First-principles data

1. Mn4VFeAl2 (P4/mmm): DFT (r2SCAN) (remark: doubtful: the cell and its end members may not have kept one structure) ΔE_mix vs. Fm-3m Mn₂FeAl and Fm-3m Mn₂VAl -12.19 meV atom⁻¹